Computed values

Crystal	Space group	Functional	Volume [Å³ per atom]
AgCuInSn	Pm, #6	PET-OMAD-S (machine-learned potential)	19